compound & symmetry & method & result \\
\hline
Ti2NbGa4 & I4/mmm & DFT (r2SCAN) & density of states at the Fermi level 0.48 per eV per atom \\
Au5In3 & Cmmm & DFT (r2SCAN) & plasma energy 7.55 eV; root-mean-square Fermi velocity 10.7 ×10⁵ m/s; interconnect figure of merit ρλ 10.1 ×10⁻¹⁶ Ω m²; lowest Drude plasma frequency 6.88 eV; maximum plasma energy ħω_p 8.07 eV; best-axis ρλ 9.09 ×10⁻¹⁶ Ω m² \\
CsBaF3 & C2/c & DFT (r2SCAN) & CBM effective mass 0.52 m_0 \\
Fr4PuO5 & I4 & r2SCAN+rVV10 & Pu–O nearest-neighbor distance 1.99 Å; Fr–O nearest-neighbor distance 2.96 Å \\
La3CuZn3 & Imm2 & DFT (r2SCAN) & volume-specific absorption cross-section σ_abs/V of a small sphere in H₂O (400–700 nm) 25 μm²/μm³; volume-specific absorption cross-section σ_abs/V of a small sphere in H₂O (700–1350 nm) 4.0 μm²/μm³ \\
RbPbVO5 & C2/c & DFT (r2SCAN) & main component Vzz of the EFG tensor at Rb 5.73 ×10²¹ V/m²; asymmetry parameter η of the Rb EFG tensor 0.75; magnitude of CQ(Rb) 18.5 MHz; highest pure quadrupole resonance frequency of rubidium 10.1 MHz; main component Vzz of the EFG tensor at Pb -40.9 ×10²¹ V/m²; asymmetry parameter η of the Pb EFG tensor 0.57 \\
BaSrGa & I4mm & r2SCAN+rVV10 & density of states at the Fermi level 0.65 per eV per atom \\
YNi2Al & P63/mmc & DFT (r2SCAN) & unscreened Drude plasma frequency ħω_p 5.14 eV; minimum unscreened plasma energy over polarizations 4.22 eV; lowest plasmon energy 14.10 eV; Q_LSP (−ε′/ε″) at 633 nm 0.14; absorptance averaged over the solar spectrum in the opaque limit 37 %; visible transmittance T_vis at a film thickness of 10 nm 30 % \\
CaMnIrSi2 & I-4m2 & r2SCAN + spin-orbit coupling & MAE per unit volume 3.09 MJ/m³; MCA energy 1.6 meV per magnetic atom; anisotropy field 20 T; magnetic hardness parameter κ 5.19; upper limit of the energy product 29 kJ/m³; spin-only magnetisation 0.38 T \\
Li3OsBr8 & C222 & r2SCAN+rVV10 & conduction-band effective mass along a 1.4 m_0; b-axis electron effective mass 3.2 m_0; c-axis electron effective mass 22 m_0 \\
Na3InPa2Te6 & C2/m & r2SCAN+rVV10 & me* at 4° from the ab-plane normal 5.5 m_0; b-axis electron effective mass 6.2 m_0; conduction-band effective mass at 4° from the a axis 33 m_0 \\
Y4GaCTe & Cmcm & DFT (r2SCAN) & volume-specific absorption cross-section σ_abs/V of a small sphere in H₂O (400–700 nm) 20 μm²/μm³; volume-specific absorption cross-section σ_abs/V of a small sphere in H₂O (700–1350 nm) 6.6 μm²/μm³ \\
Sr2Ir2InSn3 & Cm & DFT (r2SCAN) & number of electrons in occupied 5s states per Sn atom 1.5; Sn 5s-band center vs. EF (occupied states) -7.57 eV; number of electrons in occupied 5p states per Sn atom 2.9; Sn 5p-band center vs. EF (occupied states) -3.01 eV \\
Mg2CrN3 & Cmc21 & DFT (r2SCAN) & ⟨q_Bader⟩(Mg) 1.71 e; ⟨q_Bader⟩(Cr) 1.79 e; ⟨q_Bader⟩(N) -1.74 e \\
Y2Au3Ga5 & P-4m2 & DFT (r2SCAN) & E_form -0.7 eV atom⁻¹ \\
C7H13N3O3 & P-1 & r2SCAN+rVV10 & CBM effective mass 4.10 m_0 \\
C30H38N6O2 & P-1 & r2SCAN+rVV10 & number of electrons in occupied 2p states per N atom 3.3; occupied N 2p band centre relative to the VBM -4.73 eV \\
Li3Cd2PtO6 & C2/m & DFT (r2SCAN) & number of electrons in occupied 4d states per Cd atom 9.9; Cd 4d-band center vs. EF (occupied states) -6.87 eV; number of electrons in occupied 5d states per Pt atom 7.4; Pt 5d-band center vs. EF (occupied states) -4.07 eV; number of electrons in occupied 2p states per O atom 5.1; O 2p-band center vs. EF (occupied states) -2.66 eV \\
CdBi2 & Pnnm & r2SCAN+rVV10 & main component Vzz of the EFG tensor at Cd -7.61 ×10²¹ V/m²; asymmetry parameter η of the Cd EFG tensor 0.88; main component Vzz of the EFG tensor at Bi -33.5 ×10²¹ V/m²; asymmetry parameter η of the Bi EFG tensor 0.52; magnitude of CQ(Bi) 342 MHz; highest pure quadrupole resonance frequency of bismuth 55.8 MHz \\
Cu3Ag & Cmmm & DFT (r2SCAN) & unscreened Drude plasma frequency ħω_p 8.53 eV; minimum unscreened plasma energy over polarizations 8.43 eV; Q_LSP (−ε′/ε″) at 633 nm 1.7; absorptance averaged over the solar spectrum in the opaque limit 18 %; visible transmittance T_vis at a film thickness of 10 nm 43 %; hyperbolic window width 0.00 eV \\
HfTi4N6 & Cmcm & DFT (r2SCAN) & CIE 1976 lightness 58; a* value -8; CIELAB b* (+ yellow, − blue) -11; CIELAB chroma C* 13 \\
Sc3HfAg2 & P4/mmm & DFT (r2SCAN) & Sc–Ag nearest-neighbor distance 2.94 Å; Sc–Hf nearest-neighbor distance 3.18 Å \\
OsOI2Cl & C2/m & r2SCAN+rVV10 & density of states at the Fermi level with spin-orbit coupling 0.46 per eV per atom \\
PdSb & P21/m & DFT (r2SCAN) & imaginary part of the interband dielectric function at 0.5 eV 60; imaginary part of the interband dielectric function at 0.75 eV 56; imaginary part of the interband dielectric function at 1 eV 43; imaginary part of the interband dielectric function at 1.25 eV 31; imaginary part of the interband dielectric function at 1.5 eV 28; imaginary part of the interband dielectric function at 2 eV 19 \\